First-principles data

MgO₄ZnZr [Imma] by DFT-r2SCAN => pressure coefficient of the band gap dE_g/dP 18.6 meV/GPa, calculated derivative of the band gap with respect to ln V -2.81 eV, calculated change in the smallest direct energy gap per unit volumetric strain -2.73 eV, bulk modulus under hydrostatic loading 151 GPa
Ca₂NPSr [P4/mmm] by DFT-r2SCAN => pressure coefficient of the band gap dE_g/dP -15.4 meV/GPa, calculated derivative of the band gap with respect to ln V 0.97 eV, calculated change in the smallest direct energy gap per unit volumetric strain 0.97 eV, bulk modulus under hydrostatic loading 62.8 GPa
Hf2N2S [P63/mmc] by DFT-r2SCAN => pressure coefficient of the band gap dE_g/dP 0.4 meV/GPa, calculated derivative of the band gap with respect to ln V -0.08 eV, calculated change in the smallest direct energy gap per unit volumetric strain -0.90 eV, bulk modulus under hydrostatic loading 179 GPa
CuNi₉O₁₀ [P1̄] by r²SCAN+U => pressure coefficient of the band gap dE_g/dP -4.9 meV/GPa, calculated derivative of the band gap with respect to ln V 1.03 eV, d ln M/d ln V 0.15, bulk modulus under hydrostatic loading 208 GPa
Cu9V4O18Cl2 [P-1] by DFT-r2SCAN => pressure coefficient of the band gap dE_g/dP -10.5 meV/GPa, calculated derivative of the band gap with respect to ln V 0.54 eV, calculated change in the smallest direct energy gap per unit volumetric strain 1.09 eV, d ln M/d ln V 0.15, bulk modulus under hydrostatic loading 51.6 GPa
BaF₁₀Ti₂ [C2/c] by DFT-r2SCAN => pressure coefficient of the band gap dE_g/dP 41.0 meV/GPa, calculated derivative of the band gap with respect to ln V -2.12 eV, bulk modulus under hydrostatic loading 51.7 GPa
Cu2InBS4 [I-4] by DFT-r2SCAN => pressure coefficient of the band gap dE_g/dP 58.9 meV/GPa, calculated derivative of the band gap with respect to ln V -5.42 eV, calculated change in the smallest direct energy gap per unit volumetric strain -4.68 eV, bulk modulus under hydrostatic loading 92.0 GPa
Ag2SnTeSe2 [Cmc21] by r²SCAN+rVV10 => pressure coefficient of the band gap dE_g/dP 24.6 meV/GPa, calculated derivative of the band gap with respect to ln V -1.16 eV, calculated change in the smallest direct energy gap per unit volumetric strain -0.97 eV, bulk modulus under hydrostatic loading 47.2 GPa